crystal	space group	system	functional	remark	result	measured
diamond-cubic Ge	Fd-3m	Co on Ge's site, net spin 2 μB at charge -1 and 3 μB at charge -2	r²SCAN	depends on the cell's size; this level is far from its measurements; this method missed its lab check	trap level E_t − E_v (2-/-) 0.31 eV; trap depth E_c − E_t (2-/-) 0.13 eV	Ge (Fd-3m): defect level above the valence band 0.25 eV (for Co, double acceptor, first ionization level), defect level below the conduction band 0.3 eV (for Co, double acceptor, A2- state)
hydrolysis of Si(OSiH3)2(OCH3)–OSiH3 (a cluster mimicking SiO2) at the Si–O bond promoted by H3PO4(aq)	-	3 further explicit waters, etchant at 1 mol/L, associative path	PBE0-D3(BJ)/SMD//B3LYP-D4	this method missed its lab check	Gibbs free energy of association of the separated reactants into the reactant complex at 25 °C 15.1 kJ mol⁻¹; Gibbs free energy of the first transition state (Si-O bond formation) relative to the separated reactants at 25 °C 75.6 kJ mol⁻¹; Gibbs free energy of the first intermediate (adduct) relative to the separated reactants at 25 °C 71.6 kJ mol⁻¹; Gibbs free energy of the second transition state (H transfer) relative to the separated reactants at 25 °C 87.2 kJ mol⁻¹; relative Gibbs energy of the adduct INT2 (25 °C, separated reactants as zero) 87.9 kJ mol⁻¹; ΔG(separated reactants → H-transfer TS3) at 25 °C 89.1 kJ mol⁻¹	-
O-precovered Ru(0001) (0.25 ML, hcp sites, 2×2)	-	N atom (in C6H18N3Sn; bonded to 2 C and Sn, and to Ru of the surface) of reacted Sn(NMe2)4 (split into C6H18N3Sn (on Ru) and C2H6N (on Ru)), coverage 0.99 per nm²	PBEsol ΔSCF on r2SCAN+rVV10 geometries	its lab check passed, but had no case like this; other products may be lower	N 1s XPS peak position on a Fermi-referenced binding-energy scale calibrated with one measured line 398.25 eV	-
zirconium mononitride	Fm-3m	vacancy-assisted Pt migration, on N's site, paired with a vacancy of N	RPBE on r2SCAN geometries	not checked against measurements	solute–vacancy binding energy (positive = attractive) 0.02 eV	-
amorphous oxide with a metal composition of In:Ga:Zn = 5:1:3	-	O atom (neighbours Ga at 1.81 Å (which has 4 O), Zn at 1.92 Å (4 O), In at 2.11 Å (5 O); 2.8 Å from the defect) at an O vacancy (charge 0; the missing O was bonded to 2 In, 1 Ga and 1 Zn; nearest metals Ga at 1.8 Å, In at 2.1 Å, In at 2.1 Å, Zn at 2.5 Å and Ga at 3.5 Å), 1 eV broadening, energy scale calibrated to ZnO's measured peak	r2SCAN with a full core hole	such values missed their lab check; a learned potential made the glass	rising-edge energy at 0.25 Mb in the O K-edge absorption spectrum 531.87 eV; center of gravity of the O K-edge absorption from 528 to 548 eV 538.67 eV; location of the 1st of 3 maxima in the O K-edge absorption cross-section 534.4 eV; photon energy of O K-edge absorption peak 2 of 3 537.4 eV; hν at O K-edge XAS peak 3 of 3 546.7 eV	-
initially bare β-Si3N4(10-10), after replacing 2 N by 3 O at 4.5 places per nm²	-	1.32 nm² cell	r2SCAN+rVV10	a rebuilt layer, which a real surface needn't reach; the slab may be too thin	⟨q_Bader⟩ before modification, surface Si sites taking up 1 added O 3.18 e; mean QTAIM (Bader) atomic charge of surface Si in the modified surface, 1 added O attached 3.25 e; ⟨d(Si–N)⟩ of the intact back bonds before modification for surface Si bonded to 1 of the added O atoms 1.712 Å; mean bond distance from surface Si carrying 1 added O to its back-bonded N neighbors, intact bonds, after modification 1.736 Å	-
atomic N adsorbed on Si0.5Ge0.5(100)-(2×1), with one Cl on each dimer atom	-	coverage 0.82 per nm²	rev-vdW-DF2//r2SCAN+rVV10	not checked against measurements; one random arrangement of the alloy; a bond of the surface opens	binding energy to the surface (negative if bound) -4.96 eV; ΔE_ads relative to ½ N2(g) 0.20 eV	-
gaseous SiMe2(NEtMe)	-	name: (ethylmethylamido)dimethylsilicon	r2SCAN-D4//ωB97X-D3(BJ)	not checked against measurements	ionisation energy (vertical) 6.34 eV; adiabatic ionization energy (AIE) 5.46 eV; vertical electron affinity (VEA) 0.07 eV; electron affinity E(optimized neutral) − E(optimized anion) 0.68 eV; negative-ion vertical detachment energy 1.44 eV	-
P2 adsorbed on Al-terminated θ-CuAl2(001)	-	-	rev-vdW-DF2	the surface itself rearranges; some starts fell apart, so it may be short-lived	net Bader charge of the adsorbate -2.30 e; adsorbate-induced work function change, one adsorbate per 1.46 nm² 0.45 eV; upper end of the adsorbate's harmonic vibrational spectrum 390 1/cm	-
gas-phase dissociative ionization e⁻ + Ti(C5Me5)(OMe) → Ti(C5Me5)⁺ + OCH3 + 2 e⁻	-	-	ωB97M-V//ωB97X-D3(BJ)	not checked against measurements	E_th (thermochemical, 0 K) 10.05 eV	-
gas-phase reaction Al2(CH3)4Cl2 → 2 Al(CH3)2Cl	-	-	CCSD(T)//PBE0-D3(BJ)	not checked against measurements	Δ_dissH(298 K) 127.3 kJ mol⁻¹	-
HfZrO4	Pc	interstitial Ag, an ordered alloy, in the lowest form on its migration path	HSE	a rival form or path lies close; not checked against measurements	charge-state +1 relaxation volume, Fermi level pinned to the valence band edge 17.7 Å3; Ω_rel for q = +1 with E_F at the conduction-band minimum 19.4 Å3	-